orthorhombic lanthanum fluorosulfide [No. 62] was studied in r2SCAN, where its lattice constant a equals 6.941 Å, its lattice constant b equals 4.221 Å, its lattice constant c equals 9.304 Å, its density equals 4.629 g/cm³ and its mean distance to the nearest neighbour equals 2.582 Å. When LaSF (tetragonal PbFCl type, P4/nmm) is measured, the density is 5.54 g/cm³ (298 K, directly measured, not X-ray).
Li3NbS3Te [R3m] was studied in r2SCAN, where its lattice constant a equals 9.027 Å, its lattice constant c equals 10.04 Å, its density equals 2.372 g/cm³, its mean distance to the nearest neighbour equals 2.390 Å, its shortest distance from Te to its first shell of neighbours equals 2.618 Å and its longest distance from Te to its first shell of neighbours equals 2.909 Å.
trigonal PdPtTe$_{3}$S [No. 156] was studied in rVV10, where its lattice constant a equals 4.030 Å, its lattice constant c equals 10.29 Å, its density equals 8.223 g/cm³ and its mean distance to the nearest neighbour equals 2.684 Å.
orthorhombic Y$_{2}$Si [No. 63] was studied in r2SCAN, where its lattice constant a equals 4.186 Å, its lattice constant b equals 11.66 Å, its lattice constant c equals 6.423 Å, its density equals 4.362 g/cm³ and its mean distance to the nearest neighbour equals 2.935 Å.